Q: What does r2SCAN+rVV10 give for Pca2_1 Hf0.5Zr0.5O2:(Al,Ge) with 6.25% Al and 3.12% Ge on the cation sublattice and 1.56% charge-compensating V_O on the O sublattice (σ = 0, Zr15Hf14Al2GeO63 SQS (one configuration), homogeneous P reversal through P4_2/nmc) (remark: the tetragonal structure is distorted)?
A: The volume per cation site (at the transition state) is 33.30 Å³ and the computed band gap (at the transition state) is 3.9 eV.